Relaxed structures from a DFT study of the etch step (*Ge)3GeBr + HCl(g) → (*Ge)2GeBrCl + *GeH (HCl breaking the Ge-Ge back bond) on Ge(111), with one H on each top Ge atom

They can include metastable forms and reference structures, such as a clean host or a free molecule. Learned potentials proposed many of the starting structures, and made any amorphous part.

A slab (BrClGe54H18), relaxed in r2SCAN+rVV10 with the first 27 atoms held:
74
Lattice="11.9997 0 0 -5.9999 10.3921 0 0 0 27.5" pbc="T T F"
H 0 0 6
H 4 0 6
H 8 0 6
H -2 3.464 6
H 2 3.464 6
H 6 3.464 6
H -4 6.928 6
H 0 6.928 6
H 4 6.928 6
Ge 0 0 7.541
Ge 4 0 7.541
Ge 8 0 7.541
Ge -2 3.464 7.541
Ge 2 3.464 7.541
Ge 6 3.464 7.541
Ge -4 6.928 7.541
Ge 0 6.928 7.541
Ge 4 6.928 7.541
Ge 0 2.309 8.358
Ge 4 2.309 8.358
Ge 8 2.309 8.358
Ge -2 5.773 8.358
Ge 2 5.773 8.358
Ge 6 5.773 8.358
Ge -4 9.237 8.358
Ge 0 9.237 8.358
Ge 4 9.237 8.358
Ge 0.002 2.308 10.795
Ge 4.002 2.302 10.792
Ge 8.003 2.31 10.796
Ge -2 5.77 10.796
Ge 1.999 5.77 10.794
Ge 6.005 5.77 10.795
Ge -3.992 9.239 10.792
Ge -0.001 9.238 10.791
Ge 4.002 9.239 10.794
Ge 2.002 1.153 11.616
Ge 6.006 1.152 11.611
Ge 10.003 1.154 11.617
Ge 0.001 4.616 11.616
Ge 4.003 4.613 11.601
Ge 8.003 4.616 11.625
Ge -1.995 8.079 11.611
Ge 2.002 8.081 11.604
Ge 6.006 8.082 11.601
Ge 6.004 1.149 14.049
Ge 4.005 4.58 14.044
Ge -1.993 8.081 14.049
Ge 1.98 8.094 14.048
Ge 6.036 8.096 14.043
Ge 2.005 1.151 14.057
Ge 10.004 1.154 14.057
Ge 0.001 4.615 14.057
Ge 8.001 4.617 14.07
Ge 4.012 6.921 14.731
Ge 0.004 0.003 14.847
Ge 8.006 0.003 14.846
Ge 6.009 3.449 14.848
Ge -1.996 3.461 14.848
Ge 1.998 3.458 14.846
Ge -3.984 6.926 14.847
Ge 0 6.92 14.845
Ge -1.992 10.387 14.836
H 5.984 3.43 16.384
H -1.988 3.456 16.388
H 2.012 3.458 16.385
H 0.004 6.928 16.384
H -3.98 6.956 16.383
H -5.989 10.383 16.386
H -1.987 10.384 16.377
H 2.001 10.387 16.385
Br 3.996 6.931 17.113
H 5.991 5.78 18.029
Cl 6.988 5.2 18.616

A slab (BrClGe54H18), relaxed in r2SCAN+rVV10 with the first 27 atoms held:
74
Lattice="11.9997 0 0 -5.9999 10.3921 0 0 0 27.5" pbc="T T F"
H 0 0 6
H 4 0 6
H 8 0 6
H -2 3.464 6
H 2 3.464 6
H 6 3.464 6
H -4 6.928 6
H 0 6.928 6
H 4 6.928 6
Ge 0 0 7.541
Ge 4 0 7.541
Ge 8 0 7.541
Ge -2 3.464 7.541
Ge 2 3.464 7.541
Ge 6 3.464 7.541
Ge -4 6.928 7.541
Ge 0 6.928 7.541
Ge 4 6.928 7.541
Ge 0 2.309 8.358
Ge 4 2.309 8.358
Ge 8 2.309 8.358
Ge -2 5.773 8.358
Ge 2 5.773 8.358
Ge 6 5.773 8.358
Ge -4 9.237 8.358
Ge 0 9.237 8.358
Ge 4 9.237 8.358
Ge 0.003 2.308 10.795
Ge 4.002 2.303 10.793
Ge 8 2.306 10.793
Ge -1.997 5.772 10.795
Ge 2.001 5.772 10.794
Ge 6.005 5.772 10.795
Ge -3.993 9.239 10.794
Ge -0.003 9.239 10.793
Ge 4.003 9.238 10.795
Ge 2.003 1.154 11.618
Ge 6.003 1.153 11.616
Ge 10.002 1.154 11.609
Ge 0.004 4.616 11.614
Ge 4.004 4.614 11.602
Ge 8.005 4.614 11.609
Ge -1.996 8.079 11.616
Ge 2.001 8.083 11.604
Ge 6.008 8.082 11.608
Ge 10.003 1.153 14.046
Ge 4.008 4.586 14.046
Ge 8.007 4.612 14.046
Ge 1.98 8.096 14.047
Ge 6 1.149 14.057
Ge 2.006 1.153 14.059
Ge 0.007 4.615 14.054
Ge -1.994 8.08 14.057
Ge 6.041 8.1 14.054
Ge 4.012 6.928 14.733
Ge 0.001 0.012 14.845
Ge 8.007 0.005 14.843
Ge -1.993 3.459 14.835
Ge 2.002 3.46 14.847
Ge 6.016 3.456 14.843
Ge -3.981 6.911 14.845
Ge 0.003 6.92 14.846
Ge -1.997 10.386 14.847
H -0.005 0.02 16.381
H -1.992 3.457 16.376
H 2.012 3.461 16.386
H 6.012 3.457 16.382
H -3.974 6.897 16.381
H 0.01 6.925 16.385
H -1.992 10.384 16.386
H 2.007 10.389 16.383
Br 3.996 6.911 17.113
H 5.991 8.071 18.01
Cl 6.986 8.647 18.605

A slab (BrClGe54H18), relaxed in r2SCAN+rVV10 with the first 27 atoms held:
74
Lattice="11.9997 0 0 -5.9999 10.3921 0 0 0 27.5" pbc="T T F"
H 0 0 6
H 4 0 6
H 8 0 6
H -2 3.464 6
H 2 3.464 6
H 6 3.464 6
H -4 6.928 6
H 0 6.928 6
H 4 6.928 6
Ge 0 0 7.541
Ge 4 0 7.541
Ge 8 0 7.541
Ge -2 3.464 7.541
Ge 2 3.464 7.541
Ge 6 3.464 7.541
Ge -4 6.928 7.541
Ge 0 6.928 7.541
Ge 4 6.928 7.541
Ge 0 2.309 8.358
Ge 4 2.309 8.358
Ge 8 2.309 8.358
Ge -2 5.773 8.358
Ge 2 5.773 8.358
Ge 6 5.773 8.358
Ge -4 9.237 8.358
Ge 0 9.237 8.358
Ge 4 9.237 8.358
Ge 4 2.249 10.735
Ge -0.006 2.322 10.791
Ge 8.01 2.321 10.791
Ge -1.998 5.782 10.794
Ge 2.011 5.773 10.8
Ge 5.991 5.77 10.8
Ge -4.028 9.207 10.814
Ge 0.03 9.209 10.813
Ge 4.002 9.25 10.82
Ge 4.002 4.537 11.494
Ge 1.996 1.144 11.553
Ge 6.008 1.147 11.553
Ge 10.003 1.17 11.639
Ge 0.004 4.633 11.613
Ge 8.002 4.632 11.614
Ge -1.997 8.088 11.62
Ge 2.047 8.067 11.711
Ge 5.958 8.064 11.712
Ge 4.007 4.531 13.89
Ge 2.037 1.233 13.961
Ge 5.97 1.23 13.96
H 4.009 6.072 14.047
Ge 10.003 1.197 14.086
Ge 0.003 4.663 14.053
Ge 8.008 4.662 14.054
Ge -1.995 8.128 14.059
Ge 1.959 8.182 14.205
Ge 6.055 8.184 14.206
Ge 0.082 0.147 14.846
Ge 4.004 0.065 14.793
Ge 7.927 0.145 14.843
Ge -1.993 3.511 14.847
Ge 2.013 3.511 14.795
Ge 6.001 3.507 14.794
Ge -3.962 6.953 14.897
Ge -0.025 6.954 14.897
Ge 4.007 7.618 15.513
H 4.007 0.103 16.333
H 2.069 3.447 16.327
H 5.945 3.443 16.326
H 0.233 0.279 16.364
H 7.777 0.279 16.361
H -1.991 3.519 16.387
H -3.9 6.911 16.434
H -0.081 6.912 16.434
Cl 4.007 5.848 16.826
Br 4.002 9.119 17.361

A slab (BrClGe54H18), relaxed in r2SCAN+rVV10 with the first 27 atoms held:
74
Lattice="11.9997 0 0 -5.9999 10.3921 0 0 0 27.5" pbc="T T F"
H 0 0 6
H 4 0 6
H 8 0 6
H -2 3.464 6
H 2 3.464 6
H 6 3.464 6
H -4 6.928 6
H 0 6.928 6
H 4 6.928 6
Ge 0 0 7.541
Ge 4 0 7.541
Ge 8 0 7.541
Ge -2 3.464 7.541
Ge 2 3.464 7.541
Ge 6 3.464 7.541
Ge -4 6.928 7.541
Ge 0 6.928 7.541
Ge 4 6.928 7.541
Ge 0 2.309 8.358
Ge 4 2.309 8.358
Ge 8 2.309 8.358
Ge -2 5.773 8.358
Ge 2 5.773 8.358
Ge 6 5.773 8.358
Ge -4 9.237 8.358
Ge 0 9.237 8.358
Ge 4 9.237 8.358
Ge -0.042 9.261 10.738
Ge 0.01 2.303 10.794
Ge 3.992 2.343 10.812
Ge 8.017 2.308 10.791
Ge -1.991 5.759 10.791
Ge 2.007 5.779 10.801
Ge 6.014 5.764 10.819
Ge -4.033 9.226 10.812
Ge 3.998 9.228 10.801
Ge 1.942 8.116 11.508
Ge 2.009 1.149 11.62
Ge 10.016 1.143 11.613
Ge 6.001 1.159 11.55
Ge 0.017 4.609 11.612
Ge 8.019 4.607 11.638
Ge -2.003 8.079 11.551
Ge 4.014 4.657 11.705
Ge 5.973 8.051 11.705
Ge 1.92 8.128 13.909
Ge 6.05 1.089 13.957
Ge -1.918 8.071 13.958
Ge 2.041 1.13 14.061
Ge 10.043 1.129 14.053
Ge 0.043 4.592 14.052
Ge 8.045 4.591 14.086
H 3.25 7.361 14.1
Ge 4.072 4.518 14.197
Ge 6.122 8.069 14.197
Ge 6.098 3.32 14.846
Ge -1.949 3.433 14.845
Ge -3.827 6.914 14.846
Ge 0.035 6.907 14.796
Ge -1.939 10.356 14.79
Ge 2.035 10.371 14.796
Ge 0.042 0.006 14.895
Ge 2.014 3.422 14.894
Ge 4.622 6.568 15.49
H -0.004 6.978 16.328
H -1.901 10.335 16.33
H 1.952 10.37 16.328
H 0.038 0.071 16.433
H 6.141 3.112 16.363
H -1.939 3.428 16.386
H 1.955 3.393 16.432
H -3.625 6.979 16.363
Br 3.074 7.463 17.023
Cl 5.939 5.807 17.115
